Crystal	Space group	Case	Functional	Result
Sc2SiTe	R-3m	-	r²SCAN	ħω_max 43 meV
Mg2OS	Pmmn	-	r²SCAN	rms displacement of S along the a axis at 298 K 0.078 angstrom; root-mean-square displacement of sulfur atoms along b at 298 K 0.082 angstrom; rms vibrational amplitude of sulfur in the c direction at 298 K 0.078 angstrom
Al5AuTe8	P-42m	at 600 K	r²SCAN+rVV10	phonon frequency at 50% of cumulative κ_lat (grain size 100 nm) 57 cm^-1; phonon frequency at 90% of cumulative κ_lat (grain size 100 nm) 275 cm^-1
C4H8ClLiO2	P212121	-	HSE	ε_∞ 2.34; refractive index 1.53; birefringence 0.029; optical reflectivity at photon energies below E_g 0.044; electronic polarizability 11.1 Å³ per formula unit